Calculated properties

cubic diamond (C), Fe_{C} center, in its lowest form at each charge by HSE06 (remark: it may have changed its form) => change in formation energy at +1% strain under uniaxial stress along [110] in the most favourable orientation (charge -1, Fermi level at the valence band top) -392 meV